Calculated properties

Compound; Method; Remark; Result
antimony-tellurium-selenium glass (36 at.% Sb, 42 at.% Te and 22 at.% Se); r2SCAN+rVV10; a learned potential made the glass; "volumetric mass density 5.606 g cm⁻³; Young's modulus 19.8 GPa; average number of nearest neighbors per atom 2.58; avg. bond length 2.802 Å; formation energy -0.0633 eV/atom"
amorphous Hf58La23Ta19 oxide; r2SCAN+rVV10; a learned potential made the glass; "volumetric mass density 8.441 g cm⁻³; Young's modulus 114 GPa; average coordination number of the cations 6.47; avg. bond length 2.182 Å; formation energy -3.62 eV/atom"